Ru₅Pt [P6̄m2] by DFT-r2SCAN -> mean density of states in a window of roughly ±0.2 eV centred on E_F 0.873 states/eV per atom
rammelsbergite (NiAs₂) [Pnnm] by PET-OMat-S (machine-learned potential) (remark: without LO-TO splitting) -> highest optical phonon frequency at Γ 286 1/cm